Computed values

Calculations on Y₄CS (space group No. 10) with r2SCAN yield a field gradient Vzz (C) of 0.30 ×10²¹ V/m², a field gradient's asymmetry (C) of 0.31, a field gradient Vzz (S) of 0.98 ×10²¹ V/m², a field gradient's asymmetry (S) of 0.60, a quadrupole coupling size (S) of 1.64 MHz and a highest NQR line (S) of 0.870 MHz.